Computed values

a-InZnO (In:Zn = 2:1), In atom (with a share of the trapped electrons; neighbours O at 2.14, 2.23 and 2.45 Å; H at 1.97 Å; nearest metal In at 3.24 Å; 1.52 Å from the defect) at an O vacancy holding one H (charge -1; as H on metal; the missing O was bonded to 3 In; nearest metals In at 1.5 Å, In at 2.1 Å, In at 2.4 Å, Zn at 2.4 Å and In at 3.6 Å) by r2SCAN ΔSCF (remark: not checked against measurements; a learned potential made the glass; it may ionize in a larger cell; metals trap two of the electrons, and in HSE06 such forms are almost never as stable as charge +1; includes a lasting rearrangement of the glass; without the cell's charged background, about 0.2 eV higher per unit of positive charge) → ΔBE(In 3d) relative to the In mean in the defect-free film -0.28 eV
gaseous pyridazine by PBE0-D3(BJ)//ωB97X-D3(BJ) (remark: not checked against measurements; more diffuse functions might bind the anion more; the ion is at best metastable) → vertical detachment energy (VDE) of the anion 0.12 eV
amorphous AlOF, ligand transfer F* + Hacac → acac* + HF, which hands acac to a top Al atom (originally bonded to 4 F and 2 O), 1.39 nm² surface cell by r2SCAN+rVV10 (remark: this method missed its lab check on barriers; a higher saddle may lie on the way; a lower path may exist; one site of one small amorphous model; other bonds change too; the barrier may be largely the molecule's release from another site; the starting site has a lower form) → activation energy of the reverse reaction, measured from the adsorbed products 0.13 eV
outward diffusion of C at the Nb(110) surface, 1.6 C atoms/nm², from its most stable site up to 2.15 Å deep to that on the surface by rev-vdW-DF2 → effective barrier for the overall process, ZPE not included 1.18 eV, zero-point energy correction to the barrier -0.04 eV, pre-exponential factor at 300 °C 1e+13 s⁻¹
amorphous SiO2 with 4.1 OH per nm², Hf atom (in C3H8HfN; bonded to N, and to 4 O of the surface) of the adsorbed product of the step O-H* + (O)2Hf(NEtMe)2* → (O)3Hf(NEtMe)* + HNEtMe (earlier: Hf(NEtMe)4 binds at O-H and loses NEtMe as HNEtMe, then the grafted group loses NEtMe as HNEtMe to another O-H), coverage 0.69 per nm² by r2SCAN ΔSCF on r2SCAN+rVV10 geometries (remark: its lab check passed, but had no case like this; one small patch, and a learned potential made the glass; the surface is metastable, as it has a lower form; its calibration, in a metal, may not carry over; the product may have lower forms; less sure for a transition metal in a compound) → binding energy E_b of the hafnium 4f7/2 level with respect to the vacuum level of the surface without adsorbates (calibrated to one measured line) 22.44 eV
bilayer-stepped 4H-SiC(000-1):H surface, reaction NH3(g) + H* → NH2* + H2(g) (exchange with a surface group; the two bonds swap partners) at a surface Si atom at a step's edge, 2.62 nm² surface cell by rev-vdW-DF2//r2SCAN+rVV10 (remark: not checked against measurements) → transition-state energy relative to the adsorbed state 2.50 eV, ΔE_TS with reactants at infinite separation as reference 2.29 eV, reverse reaction barrier relative to the adsorbed product state 2.69 eV, maximum uphill energy along the full pathway through desorption, from any state to any later one 2.50 eV
Ta(NMe2)5 adsorbed on β-Si3N4(0001) with 6.0 F and 6.0 NH per nm², undissociated, 0.67 molecules/nm² by r2SCAN+rVV10 → closest-contact distance between adsorbate H and surface H atoms not bonded to each other 2.11 Å, largest Ta-N bond length change, adsorbed minus free molecule 0.055 Å, largest C-H bond length change, adsorbed minus free molecule -0.012 Å, largest C-N bond length change, adsorbed minus free molecule -0.011 Å
magnesium monoxide, Zr incorporated on the Mg sublattice (Zr_{Mg}), charge state +2 by HSE06 (partly with r2SCAN force constants) + T-matrix (remark: not checked against measurements; the defect's scattering is probably a little low; a weak resonance can come from the cell's size) → resonant frequency of phonon–defect scattering 5.1 THz
the reaction Ta(cyclo[CCHCHCHCH])* → Ta* + cyclo[CCHCHCHCH]* on N-terminated ε-TaN(10-11) by rev-vdW-DF2 (remark: this method puts whole depositions too far uphill) → reaction energy with each species adsorbed separately 0.98 eV
La-substituted wurtzite AlN (33.3% cation-site substitution), (0001) film, +2% epitaxial strain, one Al32La16N48 SQS supercell, single-domain state by DFT-LDA (remark: not checked against measurements) → piezoelectric constant e33 1.56 C/m², piezoelectric constant e31 -0.80 C/m², piezoelectric constant e15 -0.71 C/m², effective piezoelectric stress coefficient e31,f of a clamped film -1.51 C/m²
gas-phase reaction Si(CH3)2(N(CH3)2)2 + Si(OCH3)(OSiH3)3 → Si(CH3)2(OCH3)(N(CH3)2) + Si(OSiH3)3(N(CH3)2), second reactant: a molecular model of a methoxy group; surface modeled: silica by r2SCAN-D4//ωB97X-D3(BJ) (remark: not checked against measurements) → enthalpy change of the reaction at 298 K -5.3 kJ mol⁻¹
3R-moly disulfide, Ge incorporated on the S sublattice (Ge_{S}), 3a site, CN = 3 (Mo), d_avg = 2.40 Å by r2SCAN+rVV10 with HSE06 band edges → ZPL for capture of a valence-band hole (initial charge state -2) 0.94 eV, lattice relaxation energy for hole capture by the -2 charge state 0.12 eV, average phonon energy for hole capture in charge state -2 23 meV, lower bound on the Huang–Rhys factor S for hole capture in charge state -2 5.2, classical hole capture barrier (q = -2) 1.41 eV, spectral width of the emission at T = 300 K (h⁺ capture, initial q = -2) 0.19 eV